Simulation summary

An N atom (in C9H27N3Sn; bonded to H, 2 C and Sn; donating an H bond to O) of reacted Sn(iPr)(NMe2)3 (turned into C9H27N3Sn (with H2 from the slab, on O)) on α-cristobalite SiO₂(101) surface with 4.9 single silanol groups per nm² (coverage = 0.61/nm2) was studied in PBEsol ΔSCF on r²SCAN+rVV10 geometries (remark: not checked against measurements; other products may be lower), where its core-level N 1s binding-energy shift (relative to N bonded to 2 C and Sn in gaseous Sn(iPr)(NMe2)3) equals 2.50 eV.

Within DFT-HSE06, Ir on Pt's site beside a vacancy of S in free-standing monolayer 1T-PtS2 (remark: the defect holds the carrier little better than the perfect sheet does; such values missed their lab check) is found to have a (2-/-) thermodynamic transition level above the valence band edge of 3.10 eV, a (2-/-) thermodynamic transition level below the conduction band edge of -0.41 eV and a position of the -1/-2 defect transition level relative to E_vac of -3.92 eV.

Within LC-ωPBE-D3(BJ)/SMD//B3LYP-D4, the aqueous oxidation of the Si-Ge bond of Si(OH)3-GeH3 (a cluster model of SiGe) by peracetic acid (3 further explicit waters, etchant at 1 mol/L, multistep oxidation) (remark: this method missed its lab check; the change with temperature is unreliable; ωB97M-V's barriers for Ge and SiGe are far above those from measured etch rates) is found to have a log10 of the pseudo-first-order Eyring rate constant per bond in s⁻¹ at 80 °C and 1 mol/L etchant of -2.3.

Within DFT-PBEsol, the band of the antisymmetric C-H stretch of CH3 bonded to Si (2 modes per cell) at the reacting site after the step SiH3CH3(g) → SiH2CH3* + H* (at two bonded surface atoms (bare Ge and bare Ge)) on (110)-oriented germanium with hydrogen surface termination outside the reaction site (lateral cell size 1.4 nm²) (remark: the product may have lower forms) is found to have a mean bond distance of the stretching bonds of 1.103 Å.